Calculated properties

wurtzite CoO(0001) with 5.7 bridging OH per nm² (a model of native cobalt oxide), reaction [C4H9O3P]* + HfCl4 → Cl* + [C4H9O3P]HfCl3* at a full inhibitor layer of butylphosphonic acid (bound by BuPO3H2 → PC4H10O3* + H*; 2.8 per nm²), less one molecule per cell,, 1.40 nm² periodic slab, gas held at 10 Pa / transition-state theory on r²SCAN+rVV10 (remark: not checked against measurements; from a constrained structure, not a true saddle; the product can fall back, so it assumes a further step that takes 1 s; with estimated vibrations) / log10 of the net rate per site in s⁻¹, ignoring competing reactions (150 °C): -9.1 / log10 of the net rate per site in s⁻¹, ignoring competing reactions (250 °C): -7.1 / log10 of the net rate per site in s⁻¹, ignoring competing reactions (350 °C): -5.8